When a C atom (in C8H26N4Zr; bonded to 3 H and N; one of 8 alike) of reacted Zr(NMe2)4 (turned into C8H26N4Zr (with H2 from the slab, on O)) on non-crystalline SiO$_{2}$ carrying 4.1 OH per nm² of surface (adsorption density 0.69 nm⁻²) is calculated with PBEsol ΔSCF on r²SCAN+rVV10 geometries (remark: not checked against measurements; one small patch, and a learned potential made the glass; the surface is metastable, as it has a lower form; other products may be lower), the ΔE$_{b}$(C 1s) vs. gas-phase Zr[N(CH3)2]4 (C bonded to 3 H and N) is 0.40 eV.